| crystal | symmetry | system | method | remark | result |
|---|---|---|---|---|---|
| CH3OH* → CH3O* + H* on Ru(0001) precovered with 5.9 C2H5/nm² | - | 1.02 nm² of surface per periodic cell | r2SCAN+rVV10//rev-vdW-DF2 | the same calculation in rev-vdW-DF2 missed its lab check on clean surfaces' barriers; it binds differently on the clean surface | E_TS(covered) − E_TS(clean), both relative to the gas phase 0.56 eV |
| Rh(111) with no preadsorbed species | - | band of the in-plane vibration of H bonded to three Rh (the higher in wavenumber of 2 such; one mode per cell) at the reacting site before the step Me* + H* → CH4 (earlier: CH4 dissociates at a bond to H), cell covering 1.0 square nanometres | r2SCAN+rVV10 | not checked against measurements | IR intensity per cell with the field normal to the surface 0.1 km/mol |
| 4H-SiC(000-1), with one H on each top C atom, after adsorbing 2.0 O per nm² | - | 0.98 nm² cell | HSE06//r2SCAN+rVV10 | a rebuilt layer, which a real surface needn't reach; on the hexagonally stacked one of this polytype's two terraces; r2SCAN+rVV10 missed its lab check on level shifts | valence band maximum of the slab's upper half relative to vacuum -5.20 eV; LUMO level of the upper half of the slab relative to vacuum -1.53 eV |
| Ge-Ge bond oxidation of Ge(GeH3)2(OH)-GeH3 (germanium cluster model) by H2O2 with NH3 in aqueous solution | - | 3 additional explicit water molecules, 1 M preassociated etchant, stepwise oxidation | LC-ωPBE-D3(BJ)/SMD//B3LYP-D4 | this method missed its lab check; in ωB97M-V/SMD it lies below a neighboring minimum, so is no barrier from that side | G(TS1) − G(separated reactants) for Ge–O bond formation with H transfer at 25 °C 32.8 kJ mol⁻¹ |
| bare Ni(111) | - | ordered monolayer of the thiol C6H6S (R-SH → RS* + ½ H2, R = phenyl), 3.85 molecules per nm², 2 per cell | rev-vdW-DF2 | a ring has leant over, and binds through its carbons | average number of bonds to the surface 5.5 per molecule; average distance from the adsorbate's C to the surface Ni atoms it is bonded to 2.20 Å; average distance from the adsorbate's S to the surface Ni atoms it is bonded to 2.27 Å |
| α-cristobalite SiO2(101) with 4.9 single silanols per nm² | - | band of the O-H stretch of OH bonded to Hf and Si (one mode per cell) at the reacting site after the step Hf-O-H* + GaMe3 → Hf-O-GaMe2* + CH4 (earlier: HfCl4 binds at O-H and loses Cl as HCl, then H2O replaces the grafted group's Cl with OH, releasing HCl (three times)), 1.6 nm² cell | rev-vdW-DF2 | not checked against measurements; the product may have lower forms | IR intensity per cell with the field normal to the surface 15 km/mol |
| aqueous-phase oxidative attack of H2O2 on the Ge–Ge bond of a GeH2(GeH3)-GeH3 cluster representing germanium | - | one-step oxidation, [etchant] = 1 M, 3 extra explicit H2O | r2SCAN-D4/SMD//B3LYP-D4 | this method missed its lab check; another saddle is lower in this method; ωB97M-V's barriers for Ge and SiGe are far above those from measured etch rates | Gibbs free energy barrier at 25 °C (largest rise from the reactants or any preceding minimum) 140.0 kJ mol⁻¹; log10 of the Eyring rate constant per bond (s⁻¹) at 25 °C and 1 M etchant -11.7 |
| polar orthorhombic (Pca21) Hf0.5Zr0.5O2 with Al on 6.25% of the cation sites and F on 3.12% of the anion sites | - | stress-free, one quasi-random Hf15Zr15Al2O62F2 cell, single domain, axis 1 the long one and 3 along the polarization as counted from fluorite | r2SCAN+rVV10 | - | clamped-ion term e33^(0) 0.56 C/m2; e33^int -2.08 C/m2; elastic stiffness coefficient C33, clamped-ion contribution 438 GPa |
| HCOOH* → CHOH* + O* on Mo(110) precovered with 4.5 N(CH3)2/nm² | - | 1.12 nm² of surface per periodic cell | r2SCAN+rVV10//rev-vdW-DF2 | the same calculation in rev-vdW-DF2 missed its lab check on clean surfaces' barriers; the layer rearranges into a higher form than its reference, and a lower one may exist | intrinsic activation energy of the surface step, from the adsorbed reactant 0.33 eV; E_TS − E(separately adsorbed products) 1.95 eV; E_TS(covered) − E_TS(clean), both relative to the gas phase 0.67 eV |
| amorphous In-Ga-Zn-O (In:Ga:Zn = 1:4:1) | - | O atom (neighbours Ga at 1.83 Å (which has 4 O), Zn at 1.88 Å (4 O), In at 2.15 Å (6 O)), quenched structure 8, no defects, broadening of 1 eV, energy axis shifted so the ZnO peak matches experiment | r2SCAN with half a core hole | not checked against measurements; a learned potential made the glass | O K-edge absorption cross section at the 1st of 3 peaks 0.96 Mb; O K-edge XAS peak cross-section (peak 2 of 3) 1.28 Mb; σ_peak (O K-edge XAS, peak 3 of 3) 0.46 Mb |
| Zn,Mo-codoped polar orthorhombic ZrO2 (Pca2₁) with 3.12% Zn and 3.12% Mo on the cation sites | - | 0 GPa, one Zr30ZnMoO64 quasirandom supercell, lowest of the unconstrained ferroelectric switching paths found, 32 formula units | DFT (r2SCAN) | not checked against measurements | barrier height for polarization switching 14.1 meV per formula unit |
| interstitial oxygen near the 4H-SiC(11-20)/SiO2 interface | - | 1.7 Å into the 4H-SiC from interface 2, bonded to 3 Si at charge +2, bonded to 1 C + 1 Si at charge -2 | DFT (r2SCAN) | one site in one model; includes a wider rearrangement of the stack; the defect moves or rebonds away from this site; the same calculation in HSE06 missed its lab check | U_eff = E(q+1) + E(q−1) − 2E(q) at q = 0 2.43 eV |
| bare (111)-oriented platinum surface | - | surface Pt atom (bonded to 9 Pt, and to C of the adsorbate; 0.2 Å above the adsorbate-free surface's top heavy atom; one of 2 alike) beside reacted AlEt3 (split into C2H5Al (on Pt) and 2 × C2H5 (on Pt)), θ = 0.94 nm⁻² | r2SCAN on r2SCAN+rVV10 geometries | other products may be lower | ground-state Bader charge of Pt 0.06 e; Bader charge on Pt in the core-hole state, including the charge of the hole 0.09 e |
| one F atom on free-standing monolayer h-BN with a four-atom hole (one N and its three neighbours) | - | - | RPBE-D3(0) on r2SCAN+rVV10 geometries | barely checked against measurements; a lower site may be missing | atomic binding energy at the strongest binding site (free-atom reference, exothermic positive) 3.18 eV; ΔE relative to ½ F2, deepest site -2.20 eV; deepest-site energy with respect to the adsorbed atom on the undefected layer -1.39 eV |
| gas-phase dissociative electron attachment e⁻ + YCp2(SH) → YCp(SH)⁻ + Cp | - | - | ωB97M-V//ωB97X-D3(BJ) | not checked against measurements | thermochemical reaction threshold ΔE(0 K) 3.87 eV |
| reaction Ir(Me-amd)(CO)2* → Ir(Me-amd)(CO)* + CO* on Ir(111) precovered with 7.4 Si per nm² | - | 1.61 nm² cell, Me-amd: N,N'-dimethylacetamidinate | r2SCAN+rVV10//rev-vdW-DF2 | the same calculation in rev-vdW-DF2 missed its lab check on clean surfaces' barriers; the barrier may be far too high, as the path may not begin at the reactant's lowest pose | transition-state level on the energy profile, with the gas-phase reactant as zero -1.72 eV |
| amorphous In-Ga-Zn-O (In:Ga:Zn = 1:1:4) | - | O atom (bonded to 1 Ga and 3 Zn; 3.18 Å from the defect) at an O vacancy with one H 4.2 Å away (charge -1; as H on metal; the missing O was bonded to 1 In and 3 Zn; the metals nearest to the vacant site are Ga at 1.5 Å, In at 1.8 Å, Zn at 2.5 Å, Zn at 2.6 Å and Zn at 3.3 Å) | HSE06 on r2SCAN geometries | such values missed their lab check; a learned potential made the glass; metals trap two of the electrons, and in HSE06 such forms are almost never as stable as charge +1 | oxygen-17 quadrupolar coupling C_Q -2.68 MHz |
| rutile GeO2 | P42/mnm | Ni on Ge's site, net spin 1 μB at charge -1 and 2 μB at charge -2 | hybrid DFT (HSE06) | - | configuration coordinate displacement ΔQ for the -1/-2 transition 1.18 amu^½ Å; largest shift in atomic position between the relaxed -1 and -2 charge states 0.11 Å |
| antipolar orthorhombic (Pbca) Hf0.5Zr0.5O2 with Ti on 12.5% of the cation sites | - | clamped to the polar phase's (111) plane at +2% biaxial strain, in its own lowest orientation, one quasi-random Hf14Zr14Ti4O64 cell | DFT (LDA) | not checked against measurements | shortest pseudocubic lattice parameter 4.974 Å; second-longest pseudocubic lattice parameter 5.020 Å; longest pseudocubic lattice constant 5.207 Å |
| gallium zinc oxide (amorphous, 5 Ga per 1 Zn) | - | Zn atom (bonded to 4 O; to 5 O without the defect; 3.66 Å from the defect) at an O vacancy (charge 0; the missing O was bonded to 3 Ga; nearest metals Ga at 1.6 Å, Ga at 1.6 Å, Ga at 2.9 Å, Zn at 3.7 Å and Ga at 3.7 Å) | DFT (r2SCAN) | not checked against measurements; a learned potential made the glass; with the core hole its sign may differ | initial-state Zn 1s core-level binding energy shift relative to the Zn average in the defect-free film 0.17 eV; Zn 1s binding energy shift in the initial-state approximation, relative to the same atom without the defect -0.02 eV |
| indium gallium oxide (amorphous, 1 In per 5 Ga) | - | O atom (bonded to 1 In and 2 Ga; 3.96 Å from the defect) at an O vacancy with one H 2.8 Å away (charge -1; as H on metal; the missing O was bonded to 3 Ga; the metals nearest to the vacant site are Ga at 1.5 Å, Ga at 1.7 Å, Ga at 2.2 Å, Ga at 3.2 Å and Ga at 3.3 Å) | LAK on r2SCAN geometries | such values missed their lab check; a learned potential made the glass; metals trap two of the electrons, and in HSE06 such forms are almost never as stable as charge +1 | oxygen-17 quadrupolar coupling C_Q 4.10 MHz |
| antiferrodistortive STO | - | Hg atom occupying a Ti lattice site, charge -1, spin 1/2, about C1 symmetry, nucleus: Hg with 6 O at 2.09 to 2.26 Å, part of the defect and with the most spin | DD-PBE0 on HSE06 geometries | this charge is never the stable one; some of the distortion may be the host's own; the isotropic part lacks core polarization | isotropic hyperfine constant a_iso of mercury-199 -1432 MHz; anisotropic ¹⁹⁹Hg hyperfine constant b (A∥ = a + 2b) -160 MHz |
| in-diffusion of F at Ni-terminated δ-Ni2Si(100) | - | b < a < c setting, least strongly bound atom of a 9.6 nm⁻² F adlayer (5/cell), the rest staying adsorbed, lowest-energy surface site → lowest-energy site ≤ 2.15 Å deep | r2SCAN+rVV10 + harmonic transition-state theory on rescaled rev-vdW-DF2 geometries and vibrations | not checked against measurements; the layer reconstructs the surface, and other reconstructions may be lower; metastable, as a structure with another adatom moved lies lower; the saddle leads to a state with another adatom moved | base-10 logarithm of the rate constant in s⁻¹ at 200 °C -17.8; base-10 logarithm of the rate constant in s⁻¹ at 300 °C -12.4; base-10 logarithm of the rate constant in s⁻¹ at 400 °C -8.7 |
| Ge-doped Pbcn Hf0.75Zr0.25O2 (6.25 cat.% Ge) | - | relaxed lattice parameters and positions (zero stress), one Hf23Zr7Ge2O64 SQS, no configurational averaging | HSE06 on r2SCAN+rVV10 geometries | not checked against measurements | HOMO energy relative to the polar Pca2_1 phase, anion-aligned -0.34 eV; conduction band minimum relative to that of the polar Pca21 phase (aligned at the anions) -0.07 eV |
| ordered Hf0.5Zr0.5O2 | Pc | pair made of an O-site vacancy and an Y atom occupying a Zr lattice site, polar orthorhombic phase, Hf and Zr in alternate (001) planes, charge +2, spin 1/2, on the O site with 1 Hf and 2 Zr at a mean 2.11 Å, about C1 symmetry, nucleus: Y with 7 O at 2.18 to 2.79 Å, part of the defect, 2.35 Å from the atom with the most spin | PBEsol on HSE06 geometries | the isotropic part lacks core polarization | ⁸⁹Y Fermi contact coupling a_iso 0.89 MHz; ⁸⁹Y uniaxial hyperfine constant (A∥ − a_iso)/2 -0.66 MHz |
| amorphous phosphosilicate with a 1:8 phosphorus-to-silicon atom ratio (represented by Si32P4O74) | - | one NO molecule, at one cell's bottleneck, in a ring of 6 Si, 2 P and 8 O atoms, centred 1.5 Å from the nearest atom of the undisturbed glass, closest contact N to O 2.16 Å | r2SCAN+rVV10 | the glass is a bond-switching model; the search can miss sites where the gas takes an electron or reacts | jump length across the barrier 1.6 Å; maximum net displacement of a glass atom in the jump over the barrier 1.1 Å; energy barrier for that single jump from its higher-energy side at coarser settings 0.08 eV; migration energy E_m for that individual jump from its deeper side, computed with coarser settings 0.16 eV |
| gaseous Mo(CF3)Cl5 | - | name: pentachloro(trifluoromethyl)molybdenum | G0W0@ωB97X-D3(BJ)//ωB97X-D3(BJ) | not checked against measurements | negative of the energy of occupied level 7 relative to vacuum, counted from the highest, degenerate levels grouped 12.8 eV; negative of the energy of occupied level 8 relative to vacuum, counted from the highest, degenerate levels grouped 13.3 eV; negative of the energy of occupied level 9 relative to vacuum, counted from the highest, degenerate levels grouped 14.2 eV; negative of the energy of occupied level 10 relative to vacuum, counted from the highest, degenerate levels grouped 14.3 eV; negative of the energy of occupied level 11 relative to vacuum, counted from the highest, degenerate levels grouped 14.4 eV; negative of the energy of occupied level 12 relative to vacuum, counted from the highest, degenerate levels grouped 14.6 eV |
| bare cubic TaN(100), distorted | - | Br atom (bonded to Ta of the surface; one of 2 alike) of reacted Br2 (split into 2 × Br (on Ta)), coverage 0.65 per nm² | RPBE ΔSCF on r2SCAN+rVV10 geometries | not checked against measurements; the thin slab distorts; the surface is metastable, as it has a lower form; the slab is probably too thin, so it may be 0.4 eV off; other products may be lower | Br 3d5/2 XPS BE shift (ref. Br bonded to Br in Br2 gas, adsorbate-free surface WF added) -5.44 eV |
| O vacancy near the interface of amorphous Al2O3 on monolayer MoS2 | - | 3.8 Å from interface 2 in a-Al2O3, coordinated by 3 Al | HISS | one site in one model; one charge is only metastable; not converged with the cell's size; the same calculation in HSE06 missed its lab check | E(+1/0) − E_v, 1L-MoS2 2.83 eV |
| Ga on Si's site near the interface of SiO2 on the polar faces of GaN | - | 3.8 Å into the amorphous SiO2 from interface 2, the N face, (000-1), of GaN against SiO2, at a site bonded to 4 O | DFT (r2SCAN) | one site in one model; shallow levels aren't counted | lowest-energy charge state over the entire GaN bandgap -1 e |
| cubic indium(III) oxide | - | Ir atom occupying an In lattice site, charge +1, spin 1/2, on the In site with 6 O at a mean 2.18 Å, about Ci symmetry, nucleus: Ir with 6 O at 2.00 to 2.06 Å, part of the defect and with the most spin | PBEsol on HSE06 geometries | transition-metal guests' couplings missed their lab check; the orbital term is left out, and may be large; the isotropic part lacks core polarization | anisotropic ¹⁹³Ir hyperfine constant b (A∥ = a + 2b) -20.8 MHz |
| prereactive complex in the gas-phase abstraction reaction of Br atoms with Ga(C2H5)3 forming Ga(CH3CH)(C2H5)2 and HBr | - | multiplicity: doublet | ωB97X-D3(BJ) | - | S − ΣS(free reactants) at 298 K, 1 bar -104.6 J/(mol K); bond length d_Ga–Br of the additional bond between the two reacting species 2.34 Å; Mayer bond order of the extra gallium–bromine bond connecting the two reactant fragments 0.95; net charge of the first reactant fragment from Hirshfeld population analysis 0.28 e; total spin population on the atoms of the first reactant 0.97 |